First-principles data

Crystal & Space group & Case & Method & Remark & Surface energy [J/m²] \\
\hline
rhombohedral Be$_6$NiZn(11$\bar{2}$0) slab & R$\bar{3}$m & d$_{slab}$ = 9.2 Å & SG4 & doubtful: it includes the strain energy of another functional's geometry & 1.97 \\
Nb3N & Pnma & (100) surface, 11.0 Å film & PET-MAD-S 1.6 (machine-learned potential) & - & 2.46 \\
Sc7Co2S2 & Imm2 & (010) surface, 6.8 Å film & r2SCAN+rVV10 & - & 2.17 \\
tetragonal Ir$_4$Cu(101) slab & I4/m & d$_{slab}$ = 12.8 Å & r2SCAN & - & 2.96 \\
cubic ordered LaIn$_{0.5}$Ga$_{0.5}$(110) slab & Fm$\bar{3}$m & d$_{slab}$ = 13.5 Å & HSE12 & doubtful: it includes the strain energy of another functional's geometry & 0.92 \\
tetragonal RuZn$_4$(110) slab & I4/m & d$_{slab}$ = 17.7 Å & rev-vdW-DF2 & doubtful: it includes the strain energy of another functional's geometry & 1.15 \\
monoclinic Ca$_2$Ni$_3$O$_8$(110) slab & C2/m & d$_{slab}$ = 5.0 Å & r2SCAN+rVV10 & - & 1.37 \\
tetragonal Zr$_5$Ti$_4$Ir$_4$(101) slab & I4/m & d$_{slab}$ = 7.9 Å & HSE06 & doubtful: it includes the strain energy of another functional's geometry & 1.96 \\